DFT results

[DFT (r2SCAN)] Rb3DyNb2O8 (P-3m1): minimum optical vibrational frequency = 21 cm⁻¹, width of the negative-permittivity region between 770 and 1250 cm⁻¹ = 42.8 cm⁻¹
[r²SCAN+U] triclinic V6O11 (P-1, No. 2): minimum optical vibrational frequency = 122 cm⁻¹